DFT results

crystal  symmetry  theory  result
intermetallic Fe2Ir3Al  P-3m1  DFT-r2SCAN  maximum local moment m_max 3.45 μ_B; volume magnetization μ_0M 0.69 T; magnitude of the spin polarisation P at the Fermi energy 31 %; ferromagnetic stabilization energy relative to the lowest competing magnetic order -69 meV per magnetic atom
gadolinium scandium tantalum boride GdScTa2B6  Amm2  DFT-r2SCAN  atomic volume 11.2 Å3/atom